Calculated properties

formula  system  functional  remark  result
TiN(001)/a-HfO₂/TiN(001) MIM structure with 5.2 added oxygen atoms per nm²  N atom (bonded to 5 Ti at 2.12 to 2.18 Å and 1 La at 2.98 Å; bonded to the added La; in the electrode's outer plane) at La on Hf's site (2.9 Å into the amorphous HfO2 from the electrode's outer plane) in a stack  r²SCAN ΔSCF  atoms' shifts narrowly missed their lab check; one small model of the interface; the stack has a lower, rebuilt form; includes a wider rearrangement of the stack; atoms move off their sites  N 1s core-level shift (CLS) referenced to the same atom in the defect-free cell -0.06 eV
hydroxylated monoclinic HfO2(-111), with 2.3 terminal OH and 2.3 bridging OH per nm²  N atom (bonded to 2 C and Zr; one of 2 alike) of intact adsorbed Zr(NMe2)4, coverage 0.76 per nm²  PBEsol ΔSCF on r²SCAN+rVV10 geometries  not checked against measurements; at best metastable, as a reacted form is lower  change in N 1s binding energy from that of N bonded to 2 C and Zr in tetrakis(dimethylamino)zirconium vapour -0.17 eV